compound	space group	method	computed electronic band gap [eV]
InSbSn	No. 156	rMS-RPBEl	0.00